Computed values

compound	space group	system	method	result	experiment
SnGeAs2	I-42d	constrained to the ZnGeAs2 lattice	DFT-HSE06	density of states within about 0.2 eV of the Fermi energy 0.698 states/eV per atom	-
Mg-Ag-Cu compound MgAg2Cu	I4/mmm	under biaxial strain of +2.4% in the (110) plane, other dimensions fixed	r²SCAN+SOC	density of states within about 0.2 eV of the Fermi energy 0.290 states/eV per atom; average electron speed at the Fermi level 12.61 10⁵ m/s; E_strained − E_unstrained 11.09 meV atom⁻¹; mean in-plane stress (negative in compression) 4.431 GPa	-
CaCoRuGe2	I-4m2	-	HSE12	density of states within about 0.2 eV of the Fermi energy 0.376 states/eV per atom	-
titanium tin tantalum selenide TiSnTaSe6	P3m1	(10-10) in-plane biaxial strain of +2%	HSE06+D3(BJ)	density of states within about 0.2 eV of the Fermi energy 0.248 states/eV per atom; E_strained − E_unstrained 5.350 meV atom⁻¹; mean in-plane stress (negative in compression) 1.870 GPa	-
delafossite PtCoO2	-	under 10 GPa	DFT-PBEsol	density of states within about 0.2 eV of the Fermi energy 0.158 states/eV per atom; average electron speed at the Fermi level 6.656 10⁵ m/s	-
Sn3Ge2C	I-4m2	+1% uniaxial strain along [001]	DFT (LDA)	density of states within about 0.2 eV of the Fermi energy 0.162 states/eV per atom; E_strained − E_unstrained 0.505 meV atom⁻¹; tension-positive uniaxial stress 0.714 GPa	-
Mo2PtCu	Pmm2	-	DFT-PBEsol	density of states within about 0.2 eV of the Fermi energy 0.591 states/eV per atom; average electron speed at the Fermi level 3.723 10⁵ m/s; G_Hill 85.28 GPa; Hill-averaged Young's modulus 231.1 GPa; Drude plasma energy ħω_p averaged over directions 4.587 eV; orientation-averaged ρλ product 11.81 10⁻¹⁶ Ω m²	-
tin tungsten molybdenum selenide SnWMoSe6	Cm	constrained to the SnWMoS6 lattice	r²SCAN+rVV10	density of states within about 0.2 eV of the Fermi energy 0.191 states/eV per atom	-
karelianite (divanadium trioxide)	-	(11-20) in-plane biaxial strain of -1%	optB88-vdW	density of states within about 0.2 eV of the Fermi energy 0.309 states/eV per atom; degree of spin polarisation around E_F 37.20 %; largest local magnetic moment (spin contribution) 1.017 μ_B	unstrained V2O3 (R-3c): ordered moment 1.2 μB (for V)
AgAuCuSbSe4	P222	-	DFT-r2SCAN	density of states within about 0.2 eV of the Fermi energy 0.792 states/eV per atom	-
Y-Ga-Al compound YGaAl2	P4/mmm	-	DFT-HSE06	density of states within about 0.2 eV of the Fermi energy 0.346 states/eV per atom; G_Hill 58.15 GPa; Hill-averaged Young's modulus 139.0 GPa; C11 162.3 GPa; C12 41.51 GPa; C13 33.55 GPa	-
copper bismuth sulfide Cu3BiS4	P-43m	-	DFT-HSE06	density of states within about 0.2 eV of the Fermi energy 0.205 states/eV per atom; G_Hill 25.68 GPa; Hill-averaged Young's modulus 68.63 GPa; C11 91.09 GPa; C12 59.13 GPa; C44 35.30 GPa	-
Ag-Zr-Al compound AgZr2Al	P4/mmm	-	LDA (VWN)	density of states within about 0.2 eV of the Fermi energy 0.831 states/eV per atom; average electron speed at the Fermi level 3.544 10⁵ m/s	-
BaCaZn2Pb2	P-3m1	-	HSEsol	density of states within about 0.2 eV of the Fermi energy 0.151 states/eV per atom; G_Hill 30.09 GPa; Hill-averaged Young's modulus 72.22 GPa; C11 100.9 GPa; C12 24.18 GPa; C13 22.92 GPa	-
L12 titanium trialuminide	Pm-3m	-	AM05	density of states within about 0.2 eV of the Fermi energy 0.602 states/eV per atom; average electron speed at the Fermi level 5.038 10⁵ m/s	-
lanthanum palladium silicide La2PdSi3	Pmm2	under biaxial strain of +3% in the (001) plane, other dimensions fixed	TASK	density of states within about 0.2 eV of the Fermi energy 0.309 states/eV per atom	-